Computed values

- Fm-3m Al(100) on I-42d ZnGeAs2(100), fit 2: r2SCAN+rVV10 shortest nearest-neighbor distance across the interface 2.54 Å, interfacial dipole 0.0571 eV
- film of Ta(110) on ilmenite-type CaSnO₃(101̄4): r2SCAN+rVV10 shortest nearest-neighbor distance across the interface 1.99 Å, interfacial dipole 1.08 eV
- Im-3m Ta(110) on Pca21 Bi2MoO6(100): r2SCAN+rVV10 shortest nearest-neighbor distance across the interface 2.04 Å, interfacial dipole 0.286 eV
- film of CoAl(100) on Gd₃BiO₃(100): r2SCAN+rVV10 shortest nearest-neighbor distance across the interface 1.97 Å, interfacial dipole 1.54 eV